DFT results

* trigonal As2 Ga3 In3 Sb4 (P3m1, No. 156), lead at the indium position (Pb_In) (site 1 of 3), site fraction 1/9: LDA computed E_gap (HOMO-LUMO) 0.000 eV